| Crystal | Symmetry | Case | Functional | Remark | Result |
|---|---|---|---|---|---|
| H4SnP2F2 | C2/m | -3% biaxial strain in the (001) plane, other dimensions held | HSE06+D3(BJ) | - | computed lowest direct band-gap energy E_dir 2.621 eV; E_strained − E_unstrained 7.092 meV per atom; average in-plane stress (σxx + σyy)/2 (tensile > 0) -2.928 GPa |
| Hg2GeSiAs4 | I-42m | - | r²SCAN+SOC | doubtful: it includes the strain energy of another functional's geometry | E_form 0.02 eV per atom |
| SrZnO₂ | P3₁21, No. 152 | - | rigid-ion Morse (force field) | without LO-TO splitting | highest phonon wavenumber at q = 0 (without LO–TO splitting) 718 cm⁻¹ |
| Ba2RhNbO6 | Fm-3m | - | DFT-PBEsol | - | νH 0.274; polycrystalline longitudinal sound velocity 6.536 km s⁻¹; S-wave velocity of the polycrystalline material 3.645 km s⁻¹; Debye temperature from elastic constants 514.5 K |
| 1T-HfS₂ | - | +3.6% [11̄00]/[112̄0] shear strain | rev-vdW-DF2 | - | computed lowest direct band-gap energy E_dir 1.765 eV |
| Mg₂CdZnTe₄ | Pmm2, No. 25 | - | DFT-HSE06 | - | Mg–neighbour distance averaged over the 4 closest atoms 2.791 angstrom |
| Ba₄SSe₃ | R3̄m, No. 166 | keeping the Pb₄SSe₃ lattice | DFT-r2SCAN | without LO-TO splitting | highest phonon wavenumber at q = 0 (without LO–TO splitting) 267 cm⁻¹ |
| Pt3SSe2Te3 | P3m1 | - | r²SCAN+rVV10 | - | density of states N(E) averaged over approximately EF ± 0.2 eV 0.280 states/eV per atom |